r2SCAN meta-GGA gives Hf2Cr3CN4 (R-3m) (using the Hf2Ti3CN4 cell parameters) an avg. NN distance r_NN of 2.182 Å and a ⟨d_NN⟩ (Cr site, 6-fold coordination) of 2.156 Å.
DFT (PBEsol) predicts that PdNi2 (Immm) (under biaxial strain of +2% in the (010) plane, other dimensions fixed) has an avg. NN distance r_NN of 2.538 Å, a shortest Pd nearest-neighbour distance of 2.586 Å and a longest Pd bond length in the first coordination shell of 2.657 Å.
DFT (PBEsol) gives Li2MnF6 (P-3m1) (+2% biaxial strain in the (0001) plane, other dimensions held) an avg. NN distance r_NN of 1.864 Å, a shortest Li nearest-neighbour distance of 2.011 Å and a longest Li bond length in the first coordination shell of 2.132 Å.
DFT (PBEsol) predicts that a 2D sheet of NbSnS4 has an avg. NN distance r_NN of 2.492 Å, a z_max − z_min of the atomic positions of 3.172 Å, a unit-cell edge length a of 3.459 Å, a lattice parameter b of 6.099 Å and a ⟨d_NN⟩ (Sn site, 6-fold coordination) of 2.644 Å.